Computed values

We ran r2SCAN + transition-state theory with a kT/h prefactor on a Si dangling bond (backed by two C and one N) near the interface of nitrided SiO2 on 4H-SiC(11-20) (0.6 Å into the 4H-SiC from interface 2, total charge 0, reaction: Si-H → bare Si + H in a nearby bond) (remark: one path at one site in one model; the bonds that change differ from those named; the same calculation in HSE06 missed its lab check) and found that its order of magnitude, log10(k/s⁻¹), of the forward rate with zero-point vibrational energy correction at 125 °C is -25.5, its order of magnitude, log10(k/s⁻¹), of the forward rate with zero-point vibrational energy correction at 400 °C is -9.6, its log10(k_rev/s⁻¹) with zero-point energy correction at 125 °C is 8.7 and its log10(k_rev/s⁻¹) with zero-point energy correction at 400 °C is 10.6.

We ran r2SCAN + transition-state theory with a kT/h prefactor on O vacancy near the amorphous Al2O3/amorphous InGaZn4O7 interface (1.4 Å into the amorphous InGaZn4O7 from interface 2, total charge +2, reaction: H in the O vacancy + H on a nearby anion → the vacancy + H2) (remark: one path at one site in one model; not checked against measurements) and found that its order of magnitude, log10(k/s⁻¹), of the forward rate with zero-point vibrational energy correction at 125 °C is 3.7, its order of magnitude, log10(k/s⁻¹), of the forward rate with zero-point vibrational energy correction at 400 °C is 7.7, its log10(k_rev/s⁻¹) with zero-point energy correction at 125 °C is 9.1 and its log10(k_rev/s⁻¹) with zero-point energy correction at 400 °C is 10.9.

When an O vacancy in the near-interface region of crystalline monoclinic HfO2(001) on amorphous SiO2 (0.2 Å into the monoclinic HfO2 from interface 1, total charge 0, reaction: the O vacancy + H2 → 2 H on its cations) is calculated with RPBE + transition-state theory with a kT/h prefactor (remark: one path at one site in one model; not checked against measurements), the order of magnitude, log10(k/s⁻¹), of the forward rate with zero-point vibrational energy correction at 125 °C is -1.1, the order of magnitude, log10(k/s⁻¹), of the forward rate with zero-point vibrational energy correction at 400 °C is 4.9, the log10(k_rev/s⁻¹) with zero-point energy correction at 125 °C is -4.3 and the log10(k_rev/s⁻¹) with zero-point energy correction at 400 °C is 3.0.

We ran HISS + transition-state theory with a kT/h prefactor on an As DB (neighbors: 2 Ga, 1 Al) near the Al2O3/GaAs(001) interface (As-terminated GaAs) (1.0 Å into the GaAs from interface 2, the lower As-terminated (001) face of GaAs against Al2O3, total charge 0, reaction: As-H → bare As + H in a nearby bond) (remark: one path at one site in one model; the bonds that change differ from those named; not checked against measurements) and found that its order of magnitude, log10(k/s⁻¹), of the forward rate with zero-point vibrational energy correction at 125 °C is -8.8 and its order of magnitude, log10(k/s⁻¹), of the forward rate with zero-point vibrational energy correction at 400 °C is 0.3.

We ran HISS + transition-state theory with a kT/h prefactor on a Ge•(Si₂Ge) dangling bond near the relaxed Si0.75Ge0.25(001)/SiO2 boundary (0.9 Å into the Si0.75Ge0.25 from interface 1, total charge +1, reaction: Ge-H + H in a bond of the channel → bare Ge + H2) (remark: one path at one site in one model; the same calculation in HSE06 missed its lab check) and found that its order of magnitude, log10(k/s⁻¹), of the forward rate with zero-point vibrational energy correction at 125 °C is -2.5, its order of magnitude, log10(k/s⁻¹), of the forward rate with zero-point vibrational energy correction at 400 °C is 4.0, its log10(k_rev/s⁻¹) with zero-point energy correction at 125 °C is 6.9 and its log10(k_rev/s⁻¹) with zero-point energy correction at 400 °C is 9.6.

When a Si dangling bond (backed by three Si) near the interface of HfO2/SiO2 on Si(001) (0.6 Å into the Si from interface 4, the lower (001) face of Si against SiO2, total charge 0, reaction: Si-F + H2O → Si-OH + HF) is calculated with RPBE + transition-state theory with a kT/h prefactor (remark: one path at one site in one model; not checked against measurements), the order of magnitude, log10(k/s⁻¹), of the forward rate with zero-point vibrational energy correction at 125 °C is -2.3, the order of magnitude, log10(k/s⁻¹), of the forward rate with zero-point vibrational energy correction at 400 °C is 4.2, the log10(k_rev/s⁻¹) with zero-point energy correction at 125 °C is 1.7 and the log10(k_rev/s⁻¹) with zero-point energy correction at 400 °C is 6.5.

We ran r2SCAN + transition-state theory with a kT/h prefactor on O vacancy near the amorphous SiO2/amorphous InGaZnO4 interface (2.2 Å into the amorphous InGaZnO4 from interface 2, total charge +2, reaction: H in the O vacancy + H on a nearby anion → the vacancy + H2) (remark: one path at one site in one model; the reactants have a lower arrangement; not checked against measurements) and found that its order of magnitude, log10(k/s⁻¹), of the forward rate with zero-point vibrational energy correction at 125 °C is 0.1 and its order of magnitude, log10(k/s⁻¹), of the forward rate with zero-point vibrational energy correction at 400 °C is 5.6.

We ran HISS + transition-state theory with a kT/h prefactor on a near-interface N dangling bond back-bonded to three Ga for Si3N4 on polar GaN faces (0.9 Å into the GaN from interface 2, the N face, (000-1), of GaN against Si3N4, total charge 0, reaction: N• + H2 → N-H + H) (remark: one path at one site in one model; the released atom ends up bonded, not free; an end point may not be fully relaxed; more than one step, with one saddle converged; not checked against measurements) and found that its order of magnitude, log10(k/s⁻¹), of the forward rate with zero-point vibrational energy correction at 125 °C is 9.3 and its order of magnitude, log10(k/s⁻¹), of the forward rate with zero-point vibrational energy correction at 400 °C is 11.0.

When a regular O atom near the interface of amorphous Al2O3 on amorphous InGa3Zn2O8 (2.8 Å into the amorphous InGa3Zn2O8 from interface 2, total charge +1, reaction: O-H → H on another O, sought towards the channel's middle) is calculated with HISS + transition-state theory with a kT/h prefactor (remark: one path at one site in one model; not checked against measurements), the order of magnitude, log10(k/s⁻¹), of the forward rate with zero-point vibrational energy correction at 125 °C is 9.6 and the order of magnitude, log10(k/s⁻¹), of the forward rate with zero-point vibrational energy correction at 400 °C is 11.2.

We ran HSE06 + transition-state theory with a kT/h prefactor on V_O near the interface of an amorphous Al2O3 layer on bixbyite In2O3(001) (1.9 Å into the amorphous Al2O3 from interface 1, total charge +1, reaction: H in the O vacancy → the vacancy + H on a nearby anion) (remark: one path at one site in one model; not checked against measurements) and found that its order of magnitude, log10(k/s⁻¹), of the forward rate with zero-point vibrational energy correction at 125 °C is -14.3, its order of magnitude, log10(k/s⁻¹), of the forward rate with zero-point vibrational energy correction at 400 °C is -3.0, its log10(k_rev/s⁻¹) with zero-point energy correction at 125 °C is 10.6 and its log10(k_rev/s⁻¹) with zero-point energy correction at 400 °C is 11.8.

We ran HSE06 + transition-state theory with a kT/h prefactor on trivalent Si center back-bonded to two Si atoms and one O atom near the Si(001)/SiO2 interface (1.2 Å into the Si from interface 1, total charge 0, reaction: Si-H + H′2 → Si-H′ + HH′) (remark: one path at one site in one model; this method missed its lab check) and found that its order of magnitude, log10(k/s⁻¹), of the forward rate with zero-point vibrational energy correction at 125 °C is -13.9, its order of magnitude, log10(k/s⁻¹), of the forward rate with zero-point vibrational energy correction at 400 °C is -2.7, its log10(k_rev/s⁻¹) with zero-point energy correction at 125 °C is -5.7 and its log10(k_rev/s⁻¹) with zero-point energy correction at 400 °C is 2.1.

When a regular Si-O bond near the interface of HfO2/SiO2 on Si0.75Ge0.25(001) strained to Si (0.5 Å into the amorphous SiO2 from interface 1, the upper (001) face of Si0.75Ge0.25 against SiO2, total charge 0, reaction: Si-O + NH3 → Si-NH2 + H-O) is calculated with r2SCAN+rVV10 + transition-state theory with a kT/h prefactor (remark: one path at one site in one model; not checked against measurements), the order of magnitude, log10(k/s⁻¹), of the forward rate with zero-point vibrational energy correction at 125 °C is -24.7 and the order of magnitude, log10(k/s⁻¹), of the forward rate with zero-point vibrational energy correction at 400 °C is -9.1.

When a regular Ge-Ge bond near the interface of GeO2 on Ge(001) (1.1 Å into the Ge from interface 1, total charge 0, reaction: Ge-Ge + HF → Ge-F + H-Ge) is calculated with RPBE + transition-state theory with a kT/h prefactor (remark: one path at one site in one model; more than one step, with one saddle converged; not checked against measurements), the order of magnitude, log10(k/s⁻¹), of the forward rate with zero-point vibrational energy correction at 125 °C is -17.1, the order of magnitude, log10(k/s⁻¹), of the forward rate with zero-point vibrational energy correction at 400 °C is -4.6, the log10(k_rev/s⁻¹) with zero-point energy correction at 125 °C is 0.1 and the log10(k_rev/s⁻¹) with zero-point energy correction at 400 °C is 5.6.

We ran RPBE + transition-state theory with a kT/h prefactor on near-interfacial oxygen vacancy in the Si4O5N2/Si(001) system (0.8 Å into the amorphous Si4O5N2 from interface 1, total charge 0, reaction: among the atoms of Si-Si + H2, a step that breaks H-H and forms Si-H and Si-H) (remark: one path at one site in one model; a more direct path may be much lower; not checked against measurements) and found that its order of magnitude, log10(k/s⁻¹), of the forward rate with zero-point vibrational energy correction at 125 °C is 4.3, its order of magnitude, log10(k/s⁻¹), of the forward rate with zero-point vibrational energy correction at 400 °C is 8.0, its log10(k_rev/s⁻¹) with zero-point energy correction at 125 °C is -18.3 and its log10(k_rev/s⁻¹) with zero-point energy correction at 400 °C is -5.3.

When an N vacancy near the interface of Al2O3 on Al0.25Ga0.75N(0001) (4.0 Å into the Al0.25Ga0.75N from interface 1, the Ga face, (0001), of Al0.25Ga0.75N against Al2O3, total charge +2, reaction: H in the N vacancy → the vacancy + H on a nearby anion) is calculated with HSE06 + transition-state theory with a kT/h prefactor (remark: one path at one site in one model; not checked against measurements), the order of magnitude, log10(k/s⁻¹), of the forward rate with zero-point vibrational energy correction at 125 °C is -16.4 and the order of magnitude, log10(k/s⁻¹), of the forward rate with zero-point vibrational energy correction at 400 °C is -4.2.

When O vacancy near the amorphous ZrO2/amorphous Al2O3 interface (0.1 Å into the amorphous Al2O3 from interface 1, total charge +1, reaction: H in the O vacancy → the vacancy + H on a nearby anion) is calculated with r2SCAN + transition-state theory with a kT/h prefactor (remark: one path at one site in one model; an end point may not be fully relaxed; the reactants have a lower arrangement; not checked against measurements), the order of magnitude, log10(k/s⁻¹), of the forward rate with zero-point vibrational energy correction at 125 °C is -12.4 and the order of magnitude, log10(k/s⁻¹), of the forward rate with zero-point vibrational energy correction at 400 °C is -1.8.

We ran r2SCAN + transition-state theory with a kT/h prefactor on an O vacancy near the interface of amorphous HfO2 on amorphous InGaZnO4 (1.1 Å into the amorphous HfO2 from interface 1, total charge +1, reaction: H in the O vacancy → the vacancy + H on a nearby anion) (remark: one path at one site in one model; may include a change elsewhere in the stack; not checked against measurements) and found that its order of magnitude, log10(k/s⁻¹), of the forward rate with zero-point vibrational energy correction at 125 °C is -20.0 and its order of magnitude, log10(k/s⁻¹), of the forward rate with zero-point vibrational energy correction at 400 °C is -6.3.